Computed values

Task: estimate the Boltzmann equation in r2SCAN result for GaSiO3 [P1] (temperature: 600).
Answer: mean ratio of phonon line width to phonon frequency at 600 K (DFT-BTE, r2SCAN) 12.65 %

Q: What does Boltzmann equation in r2SCAN give for ZnSrOSe [P6_3mc] (temperature: 600)?
A: The mean ratio of phonon line width to phonon frequency at 600 K (DFT-BTE, r2SCAN) is 3.50 %.

Task: estimate the Boltzmann equation in r2SCAN result for Zr2Ba3O7 [I4/mmm].
Answer: mean ratio of phonon line width to phonon frequency at 600 K (DFT-BTE, r2SCAN) 11.23 %

Task: estimate the Boltzmann equation in r2SCAN result for MoMg3O6 [R-3] (temperature: 600).
Answer: mean ratio of phonon line width to phonon frequency at 600 K (DFT-BTE, r2SCAN) 10.59 %

Q: What does Boltzmann equation in r2SCAN give for Y2CaO4 [Pnma] (temperature: 600)?
A: The mean ratio of phonon line width to phonon frequency at 600 K (DFT-BTE, r2SCAN) is 8.53 %.

Task: estimate the Boltzmann equation in r2SCAN result for MoGa2O6 [P4_2/mnm].
Answer: mean ratio of phonon line width to phonon frequency at 600 K (DFT-BTE, r2SCAN) 13.30 %